Computed values

At the DFT (PBE) level, Li₂PdSn (space group F4̄3m, no. 216) shows a volume of 16.2 Å³ per atom. At the DFT (r2SCAN) level, LiAsTeSe (space group Cm, no. 8) shows a volume of 24.8 Å³ per atom. According to r2SCAN+rVV10, (NH₄)₂RuCl₆ (space group I4/mmm, no. 139) has a formation energy of -0.76 eV per atom. At the DFT (PBE) level, LiMg₂ReN₄ (space group Pmn2₁, no. 31) shows a magnetic moment of 0.00 μB per atom.